MnKF2Cl2 (P4/mmm, no. 123) by r2SCAN+rVV10 → density of states within about 0.2 eV of the Fermi energy 0.134 states/eV per atom, degree of spin polarisation around EF 100 %, largest atomic spin magnetic moment 3.857 Bohr magnetons
MnTiBaAs2O (Pmmm, no. 47) by DFT (PBEsol) → density of states within about 0.2 eV of the Fermi energy 0.565 states/eV per atom, degree of spin polarisation around EF -1.80 %, arithmetic mean of the Voigt and Reuss shear moduli 43.42 GPa, aggregate Young's modulus Y (VRH) 109.5 GPa, largest atomic spin magnetic moment 2.814 Bohr magnetons, Poisson's ratio (Hill) 0.261
In2CuIr (Pmmm, no. 47) by DFT (PBEsol) → density of states within about 0.2 eV of the Fermi energy 0.370 states/eV per atom, mean carrier speed at the Fermi energy 6.406 10⁵ m/s, arithmetic mean of the Voigt and Reuss shear moduli 41.94 GPa, aggregate Young's modulus Y (VRH) 114.7 GPa, Drude plasma energy ħω_p averaged over directions 5.497 eV, orientation-averaged ρλ product 12.84 10⁻¹⁶ Ω m²
SrRhP (P63/mmc) by vdW-DF3-opt2 → density of states within about 0.2 eV of the Fermi energy 0.861 states/eV per atom
In2CuSnAu2 (C2, no. 5) by AM05 → density of states within about 0.2 eV of the Fermi energy 0.350 states/eV per atom
Mo2W (P4/mmm, no. 123) by DFT-LDA → density of states within about 0.2 eV of the Fermi energy 0.550 states/eV per atom
Fe3V (Pm-3m, no. 221) by DFT-LDA (remark: doubtful) → density of states within about 0.2 eV of the Fermi energy 1.292 states/eV per atom, mean carrier speed at the Fermi energy 2.820 10⁵ m/s, degree of spin polarisation around EF -23.48 %, largest atomic spin magnetic moment 1.467 Bohr magnetons
Hf2Ge (I4/mcm, no. 140), under biaxial strain of -3% in the (001) plane, other dimensions fixed by DFT-LDA → density of states within about 0.2 eV of the Fermi energy 0.449 states/eV per atom
SnCu2Au (P3m1, no. 156) by DFT (PBEsol) → density of states within about 0.2 eV of the Fermi energy 0.350 states/eV per atom, mean carrier speed at the Fermi energy 9.212 10⁵ m/s, elastic stiffness constant C11 115.4 GPa, elastic stiffness constant C12 105.2 GPa, elastic stiffness constant C13 100.2 GPa, elastic stiffness constant C33 143.9 GPa
AuCa2 (Cmce, no. 64), +1% strain applied along the [100] axis by HISS → density of states within about 0.2 eV of the Fermi energy 0.580 states/eV per atom
Ga2Cu2ScY (P-3m1, no. 164), under an applied pressure of 3 GPa by vdW-DF3-opt1 → density of states within about 0.2 eV of the Fermi energy 0.490 states/eV per atom
CuInAsO4 (I-4, no. 82) by MGGAC → density of states within about 0.2 eV of the Fermi energy 0.230 states/eV per atom
Zr2Al3 (P4/m) by optB88-vdW → density of states within about 0.2 eV of the Fermi energy 0.524 states/eV per atom
NiAg2Co3 (C2/m, no. 12) by DFT (PBEsol) → density of states within about 0.2 eV of the Fermi energy 1.024 states/eV per atom, degree of spin polarisation around EF -65.62 %, arithmetic mean of the Voigt and Reuss shear moduli 68.75 GPa, aggregate Young's modulus Y (VRH) 182.6 GPa, largest atomic spin magnetic moment 1.735 Bohr magnetons, Poisson's ratio (Hill) 0.328
Au8TaZr (Cmmm, no. 65) by vdW-DF-cx → density of states within about 0.2 eV of the Fermi energy 0.517 states/eV per atom
CuCd4 (I4/mmm, no. 139), in the Au4Cu lattice by r2SCAN+SOC → density of states within about 0.2 eV of the Fermi energy 0.281 states/eV per atom
MoWTa2C4 (Pmm2, no. 25) by HSE06 hybrid DFT → density of states within about 0.2 eV of the Fermi energy 0.372 states/eV per atom
AuPtRhZr (Pmmm, no. 47) by HSE06 hybrid DFT → density of states within about 0.2 eV of the Fermi energy 0.083 states/eV per atom, arithmetic mean of the Voigt and Reuss shear moduli 104.1 GPa, aggregate Young's modulus Y (VRH) 269.4 GPa, Poisson's ratio (Hill) 0.293, longitudinal acoustic velocity (polycrystalline average) 4.872 km/s, transverse wave speed cT in a polycrystalline solid 2.635 km/s
NbCo2Si2 (I4/mmm, no. 139), under biaxial strain of +2.4% in the (100) plane, other dimensions fixed by HSE06 hybrid DFT → density of states within about 0.2 eV of the Fermi energy 0.352 states/eV per atom, strain energy 23.01 meV per atom, mean in-plane stress (negative in compression) 11.65 GPa
SnGe6C (R3m, no. 160) by DFT-LDA → density of states within about 0.2 eV of the Fermi energy 0.037 states/eV per atom
Pt3Cd (P-6m2) by DFT-LDA → density of states within about 0.2 eV of the Fermi energy 1.041 states/eV per atom, mean carrier speed at the Fermi energy 3.864 10⁵ m/s
D019 InTi3 by OFR2 → density of states within about 0.2 eV of the Fermi energy 0.928 states/eV per atom
Cu4BaAs2 (Cmmm, no. 65), under an applied pressure of 15 GPa by DFT-LDA → density of states within about 0.2 eV of the Fermi energy 0.339 states/eV per atom
Al2NiPtCu2 (P4mm, no. 99) by WC → density of states within about 0.2 eV of the Fermi energy 0.413 states/eV per atom